First-principles data

Formula & Space group & Method & Result \\
\hline
orthorhombic IrFeSr4O8 & Cmmm & hybrid DFT (HSE06) & max. abs. magnetic moment per Fe atom (within atomic spheres) 3.99 Bohr magnetons; max. abs. magnetic moment per Ir atom (within atomic spheres) 0.94 Bohr magnetons; max. abs. magnetic moment per O atom (within atomic spheres) 0.19 Bohr magnetons \\
rhombohedral IrSr3KO6 & R-3c & hybrid DFT (HSE06) & max. abs. magnetic moment per Ir atom (within atomic spheres) 0.93 Bohr magnetons \\
monoclinic CuBr2·4H2O & P21/c & hybrid DFT (HSE06) & max. abs. magnetic moment per Cu atom (within atomic spheres) 0.69 Bohr magnetons \\
monoclinic AuLi2K3F9 & C2/m & hybrid DFT (HSE06) & max. abs. magnetic moment per Au atom (within atomic spheres) 0.41 Bohr magnetons; max. abs. magnetic moment per F atom (within atomic spheres) 0.14 Bohr magnetons \\
orthorhombic CrInBr4 & Cccm & hybrid DFT (HSE06) & max. abs. magnetic moment per Cr atom (within atomic spheres) 3.58 Bohr magnetons \\
tetragonal CdAgF4 & I4/mcm & hybrid DFT (HSE06) & max. abs. magnetic moment per Ag atom (within atomic spheres) 0.63 Bohr magnetons \\
TiV2MoO6 & R3 & hybrid DFT (HSE06) & max. abs. magnetic moment per V atom (within atomic spheres) 2.02 Bohr magnetons; max. abs. magnetic moment per Mo atom (within atomic spheres) 1.55 Bohr magnetons \\
orthorhombic ZnNiTiO9P2 & Pnma & hybrid DFT (HSE06) & max. abs. magnetic moment per Ni atom (within atomic spheres) 1.72 Bohr magnetons \\